Calculated properties

Crystal & Symmetry & System & Functional & Remark & Result \\
\hline
Ti$_4$AlGeN$_2$ & No. 187 & - & HISS & - & average DOS within approximately ±0.2 eV of the Fermi level 0.330 states/eV per atom \\
Ba$_2$RuN$_2$ & No. 139 & neutral Ru self-interstitial, 25-site supercell & r2SCAN meta-GGA & - & maximum change in position of a host atom 1.187 Å \\
BaTiH$_4$ & No. 166 & - & DFT (PBEsol) & - & E$_{form}$ -0.29 eV/atom \\
alpha-Mg$_3$N$_2$ & - & Sr at the Mg position, 1-in-24 replacement & PBEsol+D3(BJ) & doubtful: it includes the strain energy of another functional's geometry & ΔE$_{sub}$ 1.50 eV \\